Calculated properties

Calculations on MoSn3S7Te [P3m1] with r2SCAN+rVV10 yield a calculated band gap of 0.00 eV.
Calculations on Cd3Zn3Se5Te [P3m1] with MN15-L yield a calculated band gap of 1.03 eV.
With LDA, we obtain for ordered Si0.5Sn0.5 [Fm-3m] a calculated band gap of 0.00 eV.
With PBEsol, we obtain for NdPt2SiGe [I4mm] (under +3.6% shear between [001] and [100]) a calculated band gap of 0.00 eV.
With HSE06, we obtain for Cs4Ag2AsSb [Amm2] a calculated band gap of 1.63 eV.
With LDA, we obtain for Pb2CdSn3S6 [C2/m] (uniaxial strain ε = -3% along [100]) a calculated band gap of 0.00 eV.
Calculations on Pd4PtSe [C2/m] with PBEsol+DMFT yield a calculated band gap of 0.00 eV.
Calculations on Pb5Si4C [Imm2] (fixed Sn5Si4C cell) with LDA yield a calculated band gap of 0.00 eV.
With r2SCAN, we obtain for YAu2InAl [P4/nmm] a calculated band gap of 0.00 eV.
Calculations on LiHg2InSe2S2 [P-4] with mBEEF yield a calculated band gap of 1.14 eV.
Calculations on Ca3ZnO4 [Amm2] with r2SCAN yield a calculated band gap of 2.72 eV.
Calculations on Ag7Si2 [P-3m1] with r2SCAN yield a calculated band gap of 0.00 eV.
With HSE06, we obtain for Sr3MoO6 [C2/m] (-2.25% [010] uniaxial strain, lateral dimensions fixed) a calculated band gap of 3.68 eV.
Calculations on C6H18SSi2 [C2/c] with DSH yield a calculated band gap of 8.02 eV.
Calculations on MoVTe4 [P-3m1] (-2% equibiaxial strain in (0001)) with HSE06 yield a calculated band gap of 0.70 eV.
With GW (G0W0 from PBE), we obtain for Rb2Pb2AsP [R3m] a calculated band gap of 0.52 eV.